| compound | symmetry | system | theory | theoretical smallest direct gap [eV] |
|---|---|---|---|---|
| KLi2VO4 | I-42m | at 2.5 GPa | HSE | 5.540 |
| Mg2Zn3Se4Te | Imm2 | at 8 GPa | r²SCAN+D4 | 2.269 |
| CsIrSe2 | P63/mmc | - | SOGGA11 | 1.216 |
| GeC | P42/mnm | - | rev-vdW-DF2 | 2.180 |